Formula  System  Functional  Remark  Result
amorphous InGaZnO4 of low density (5.24 g/cm³)  Zn atom (bonded to 4 O; 2.56 Å from the defect) at interstitial H (charge -1; as a hydroxyl; nearest metals Zn at 2.4 Å, Zn at 2.5 Å, Zn at 2.6 Å, In at 3.1 Å and Ga at 3.3 Å)  LAK on r²SCAN geometries  such values missed their lab check; a learned potential made the glass; metals trap two of the electrons, and in HSE06 such forms are almost never as stable as charge +1; includes a lasting rearrangement of the glass  ⁶⁷Zn quadrupolar coupling constant C_Q -32.0 MHz
non-crystalline In–Ga–Zn oxide with [In]:[Ga]:[Zn] = 1:3:6  Zn atom (bonded to 4 O; to 5 O without the defect; 3.62 Å from the defect) at an O vacancy holding two H (charge +2; as one H on metal and a hydroxyl; the missing O was bonded to 1 In, 1 Ga and 2 Zn; nearest metals Ga at 1.9 Å, Zn at 2.0 Å, Zn at 2.2 Å, In at 3.1 Å and Ga at 3.5 Å)  LAK on r²SCAN geometries  such values missed their lab check; a learned potential made the glass; the sign means little, as η is near 1  ⁶⁷Zn quadrupolar coupling constant C_Q 18.9 MHz
non-crystalline In–Ga–Zn oxide with [In]:[Ga]:[Zn] = 5:1:6  Zn atom (neighbours O at 1.94, 1.97, 1.97 and 2.10 Å; nearest metal In at 3.05 Å; 2.45 Å from the defect) at interstitial H (charge +1; as a hydroxyl; nearest metals Zn at 2.3 Å, Zn at 2.5 Å, In at 2.5 Å, In at 2.7 Å and In at 2.9 Å)  HSE06 on r²SCAN geometries  such values missed their lab check; a learned potential made the glass  ⁶⁷Zn quadrupolar coupling constant C_Q 24.0 MHz; asymmetry parameter η of the electric field gradient tensor 0.68
amorphous In-Ga-Zn oxide (In:Ga:Zn = 2:1:2)  Zn atom (with a share of the trapped electrons; neighbours O at 1.94, 1.99 and 2.03 Å; nearest metal In at 2.56 Å; 1.8 Å from the defect) at an O vacancy (charge 0; the missing O was bonded to 2 In and 2 Zn; nearest metals Zn at 1.8 Å, In at 1.9 Å, Zn at 2.2 Å, In at 2.5 Å and In at 2.9 Å)  HSE06 on r²SCAN geometries  such values missed their lab check; a learned potential made the glass; it may ionize in a larger cell; the sign means little, as η is near 1  ⁶⁷Zn quadrupolar coupling constant C_Q 20.2 MHz; asymmetry parameter η of the electric field gradient tensor 0.92
amorphous In-Ga-Zn oxide (In:Ga:Zn = 1:1:2)  Zn atom (bonded to 4 O; 2.92 Å from the defect) at interstitial H (charge -1; as H on metal; nearest metals In at 1.8 Å, In at 1.9 Å, Zn at 2.2 Å, Zn at 2.9 Å and Zn at 3.2 Å)  r2SCAN  such values missed their lab check; a learned potential made the glass; usually not the lowest form at this charge; includes a lasting rearrangement of the glass  ⁶⁷Zn quadrupolar coupling constant C_Q 22.5 MHz; asymmetry parameter η of the electric field gradient tensor 0.17
amorphous In-Ga-Zn oxide (In:Ga:Zn = 1:3:2)  Zn atom (neighbours O at 2.01, 2.04, 2.05, 2.19 and 2.33 Å; nearest metal Zn at 2.93 Å; 2.93 Å from the defect) at interstitial H (charge +1; as a hydroxyl; nearest metals Ga at 2.4 Å, Zn at 2.5 Å, Zn at 2.8 Å, Zn at 2.9 Å and Zn at 2.9 Å)  LAK on r²SCAN geometries  such values missed their lab check; a learned potential made the glass  ⁶⁷Zn quadrupolar coupling constant C_Q 27.0 MHz; asymmetry parameter η of the electric field gradient tensor 0.62
indium zinc oxide (amorphous, 1 In per 3 Zn)  Zn atom (bonded to 5 O; to 4 O without the defect; 2.72 Å from the defect) at interstitial H (charge -1; as a hydroxyl; nearest metals Zn at 2.3 Å, Zn at 2.4 Å, Zn at 2.5 Å, Zn at 2.7 Å and Zn at 2.9 Å)  HSE06 on r²SCAN geometries  such values missed their lab check; a learned potential made the glass; it may ionize in a larger cell; metals trap two of the electrons, and in HSE06 such forms are almost never as stable as charge +1; includes a lasting rearrangement of the glass; the sign means little, as η is near 1  ⁶⁷Zn quadrupolar coupling constant C_Q 14.3 MHz
gallium zinc oxide (amorphous, 1 Ga per 5 Zn)  Zn atom (bonded to 4 O; 3.98 Å from the defect) at an O vacancy holding one H (charge +1; as H on metal; the missing O was bonded to 4 Zn; nearest metals Zn at 1.7 Å, Zn at 2.1 Å, Zn at 2.7 Å, Zn at 2.7 Å and Ga at 3.2 Å)  LAK on r²SCAN geometries  such values missed their lab check; a learned potential made the glass  ⁶⁷Zn quadrupolar coupling constant C_Q 31.8 MHz